Simulation summary

Task: estimate the r2SCAN result for Mg2Sn5 [P4/mbm].
Answer: volume 25.4 Å³ per atom

Task: estimate the r²SCAN+rVV10 shifted to the HSE06 gap result for LiHI3 [P-1].
Answer: refractive index at 589 nm (at 34° from a) 1.87, refractive index at 589 nm (at 45° from c) 2.15 and refractive index at 589 nm (at 44° from b) 3.04

Q: What does r2SCAN give for colusite Cu13CrGe3S16?
A: The energy of formation is -0.45 eV per atom.

Task: estimate the r2SCAN result for ScPd12Sn3 [P4/mmm].
Answer: states at the Fermi level 0.18 per eV per atom

Q: What does r²SCAN+rVV10 give for Tl2SrPuCl8 [P2/m]?
A: The electron mass (along a) is 8.4 m_e and the electron mass (along c) is 14 m_e.

Task: estimate the r2SCAN result for Ta7V6 [R-3m].
Answer: colour CIELAB (L*) 82, colour CIELAB (a*) 0.00, colour CIELAB (b*) 0.00 and colour CIELAB (C*) 1

Q: What does r²SCAN+U+rVV10 give for Sr3LaBi4Cu2O12 [P1]?
A: The nearest neighbours (Cu–O) is 1.89 Å, the nearest neighbours (Bi–O) is 2.06 Å, the nearest neighbours (La–O) is 2.44 Å and the nearest neighbours (Sr–O) is 2.55 Å.

Task: estimate the r²SCAN+rVV10 result for Li2PdI6 [P-31m].
Answer: hole mass (in the ab plane) 1.4 m_e and hole mass (along c) 3.6 m_e

Task: estimate the r2SCAN result for Mg5Zn4 [C2/m].
Answer: mean Bader charge (Mg) 1.45 e and mean Bader charge (Zn) -1.81 e

Q: What does r2SCAN give for La3Rh2In3Ge [P-62m]?
A: The states at the Fermi level per eV per atom of its element (La 5d) is 0.49, the states at the Fermi level per eV per atom of its element (La 4f) is 0.067, the states at the Fermi level per eV per atom of its element (Rh 4d) is 0.39, the states at the Fermi level per eV per atom of its element (In 5s) is 0.062, the states at the Fermi level per eV per atom of its element (In 5p) is 0.30 and the states at the Fermi level per eV per atom of its element (Ge 4s) is 0.026.

Q: What does r2SCAN give for KReF8 [P4/nmm]?
A: The electron mass (along c) is 4.1 m_e.

Task: estimate the r²SCAN+rVV10 result for Cs2RbPa3S8 [P1].
Answer: calculated band gap with spin-orbit coupling 0.00 eV